Calculated properties

(100)-oriented InTlF$_{3}$ surface (space group I4/mmm), 6.5-Å-thick slab by HSE06 -> IP 5.75 eV
ZrHf$_{2}$S$_{4}$Te$_{2}$ (space group C2/m), two-dimensional (2D) nanosheet, 1L by HSE12s+SOC -> IP 5.35 eV